DFT results

At the GGA-PBE level, the wurtzite ZnTe(101̄0) surface (P6₃mc) (film 11.3 angstroms in thickness) shows an average nearest-neighbor distance ⟨d_NN⟩ of 2.618 Å, a film thickness measured between the outermost atomic centers of 9.253 Å and a min. internuclear distance of 2.547 Å. At the GGA-PBEsol level, the Sc₂GaN₃(010) surface (Immm) (film 6.7 angstroms in thickness) shows an electron affinity χ of 3.20 eV. At the optB88-vdW level, a two-dimensional structure of PdPtSTe (R3m) (N = 2 layers) (remark: doubtful) shows an electron work function of 5.63 eV. At the r²SCAN level, Ge substituting for Al in Cu2InAlO4 (R-3m) (1 in 4) shows a calculated largest E_g near the Fermi energy of 0.359 eV and a calculated occupied-unoccupied gap of 0.000 eV. According to GGA-PBEsol, a neutral Sn interstitial (Snᵢ) in AuSn₂ (Fm3̄m) (24-site supercell, μ_Sn at the Sn-rich limit) has a ΔE_f of 1.43 eV. At the r²SCAN level, wurtzite GaP (P6₃mc) shows an E_f of -0.52 eV per atom. In the lab, GaP (sphalerite, F-43m) shows a formation enthalpy of -24.4 kcal/mol, or -0.529 eV/atom (298 K, dissociation pressure). According to GGA-PBEsol, the SiGe(100) surface (Iba2) (d_slab = 10.2 Å, hydrogen termination) has an electron affinity χ of 4.00 eV. At the GGA-PBEsol level, a neutral I vacancy (next to 1 Cd and 2 Mg) in a sheet of MgCdI4 (36-atom cell) shows a z_max − z_min of the atomic positions of 3.540 Å, a mean outward relaxation of the nearest neighbours around the defect of 0.354 Å and a largest atomic shift in the host crystal of 0.374 Å.